Simulation summary

We ran r²SCAN shifted to the HSE06 gap on zirconium palladium bismuth antimonide (Zr₃Pd₄Bi₂Sb₂) in I-42m and found that its n(E ⊥ c) at 589 nm is 5.32 and its n_c(589 nm) is 4.77.
When magnesium platinum plutonium oxide (MgPtPuO₆) in P-31c is calculated with r2SCAN, the electric field gradient V_zz at Mg is 0.008 ×10²¹ V/m², the quadrupole asymmetry parameter for magnesium is 0.00, the magnitude of e²qQ/h at the Mg site is 0.039 MHz, the highest Mg NQR frequency is 0.012 MHz, the electric field gradient V_zz at O is 10.6 ×10²¹ V/m² and the quadrupole asymmetry parameter for oxygen is 0.72.
We ran r2SCAN on Sc₆Ni₂Ga intermetallic in Immm and found that its D(E_F) is 0.81 per eV per atom.
We ran r2SCAN on Li1 O1 Sc1 Se1 in I-4m2 and found that its energy separation ΔE to the next valence band is 0.59 eV.
We ran HSE06 on Cs2AgAuCl6 in Fm-3m and found that its computed electronic band gap E_g with SOC included is 0.00 eV.
When Be1 H4 O4 P2 in P4₁2₁2 is calculated with r²SCAN+rVV10, the rate of change of the band gap with pressure is -84.7 meV/GPa, the computed dE_g/d ln V is 1.88 eV, the computed logarithmic volume derivative of the minimum direct bandgap is 1.88 eV and the B is 22.3 GPa.
When UNiRuPt in Pmmm is calculated with r2SCAN, the bare conduction-electron plasma energy E_p is 3.00 eV, the minimum Drude plasma frequency over polarization directions is 2.69 eV, the energy of the lowest-lying plasmon is 14.92 eV, the solar absorptance of an opaque sample is 43 %, the luminous transmittance of a 10 nm thick film is 15 % and the energy width ΔE of the hyperbolic window is 0.00 eV.
We ran r2SCAN on barium silver scandium sulfide (BaAgScS₃) in Cmcm and found that its electron effective mass for density of states calculations is 1.1 mₑ, its conduction-band effective DOS at 300 K is 3e+19 per cm³, its energy distance from the lowest conduction band to the next is 0.09 eV, its hole effective mass m_p* is 0.86 mₑ, its hole DOS effective mass is 0.97 mₑ and its valence-band effective DOS at 300 K is 2.4e+19 per cm³.
When LuThPd₂ intermetallic in Amm2 is calculated with r2SCAN, the magnitude of e²qQ/h at the Th site is 1132 MHz and the highest Th NQR frequency is 323 MHz.
We ran r2SCAN on MgMoN2 in P63/mmc and found that its rate of change of the band gap with pressure is 9.5 meV/GPa, its computed dE_g/d ln V is -2.49 eV, its computed logarithmic volume derivative of the minimum direct bandgap is -0.48 eV and its B is 264 GPa.
When CuInGaO4 in R3m is calculated with r2SCAN, the minimum gallium–oxygen bond distance d_min is 1.89 Å, the minimum copper–oxygen bond distance d_min is 1.94 Å and the minimum indium–oxygen bond distance d_min is 2.18 Å.
We ran r²SCAN+rVV10 on S1 Sb3 Te2 in P-3m1 and found that its imaginary part of the interband dielectric function at 3 eV is 25 and its imaginary part of the interband dielectric function at 5 eV is 3.7.
When Ca1 Ge1 S2 in Pmn2₁ is calculated with r2SCAN, the computed band gap is 1.30 eV.
When NdMn₆Sn₆ intermetallic in Immm is calculated with r2SCAN, the occupation n_5d per Nd atom is 2.6, the occupied Nd 5d band centre relative to E_F is -2.47 eV, the occupation n_3d per Mn atom is 5.7, the occupied Mn 3d band centre relative to E_F is -2.98 eV, the occupation n_5s per Sn atom is 1.5 and the occupied Sn 5s band centre relative to E_F is -7.69 eV.
We ran r²SCAN+rVV10 on C₇H₁₁MnN₂O₄P in P2₁ and found that its Curie-Weiss temperature θ_CW is -5.7 K.
When barium zirconium palladium antimonide (BaZrPd₂Sb₂) in P-3m1 is calculated with r²SCAN+rVV10, the ΔH_f is -0.98 eV atom⁻¹.
When antimony-121 Mössbauer spectra of Pd1 Sb1 Se4 in C2/m is calculated with r²SCAN+rVV10, the Sb Mössbauer shift δ (w.r.t. InSb) is -2.68 mm/s, the eQV_zz(Sb) is -1.74 mm/s, the electric field gradient V_zz at Sb is 3.98 ×10²¹ V/m² and the quadrupole asymmetry parameter for antimony is 0.78.
When La₇NiRh₄ intermetallic in Cm is calculated with r2SCAN, the bulk modulus is 56 GPa.
We ran r2SCAN on Mg₂FeRh₃ intermetallic in P4/mmm and found that its L* value is 80, its CIE 1976 a* coordinate is 0.00, its CIE b* is 0.00 and its C* value in CIELAB color space is 1.
When sodium thallium mercury chloride (Na₂TlHgCl₆) in R3 is calculated with r²SCAN+rVV10, the Fermi-level DOS projected onto Tl 6s orbitals (per eV per Tl atom) is 1.23, the Fermi-level DOS projected onto Tl 6p orbitals (per eV per Tl atom) is 0.012, the Fermi-level DOS projected onto Hg 5d orbitals (per eV per Hg atom) is 0.043 and the Fermi-level DOS projected onto Cl 3p orbitals (per eV per Cl atom) is 0.27.
We ran r²SCAN+U shifted to the HSE06 gap on sodium strontium tungsten fluoride (Na₂SrWF₈) in Pmmm and found that its long-wavelength limit of the optical refractive index n_∞ is 1.55, its high-frequency relative permittivity is 2.39, its n at 589 nm is 1.56, its Δn(λ → ∞) is 0.024, its refractive-index anisotropy at 589 nm is 0.029 and its Abbe number (ν_d) is 51.
When ScHfAl intermetallic in I4mm is calculated with r2SCAN, the free-carrier plasma frequency is 3.89 eV, the rms band velocity at the Fermi level is 4.14 ×10⁵ m/s, the ρ_0λ product is 14.1 ×10⁻¹⁶ Ω m², the minimum plasma energy ħω_p is 2.84 eV, the highest plasma frequency ω_p in any direction is 4.32 eV and the product of resistivity and electron mean free path along the most favourable axis is 11.8 ×10⁻¹⁶ Ω m².
We ran r²SCAN+rVV10 on C₉H₈N₄O₂S in P-1 and found that its convex hull distance ΔE_hull is 354 meV atom⁻¹, its energy of cohesion is 4.87 eV atom⁻¹ and its density is 1.67 g/cm3.
We ran r²SCAN shifted to the HSE06 gap on gadolinium copper oxide (Gd₂CuO₄) in Cmce and found that its refractive index n_a at 589 nm is 2.00, its refractive index n along [010] at λ = 589 nm is 2.59 and its n_c(589 nm) is 2.59.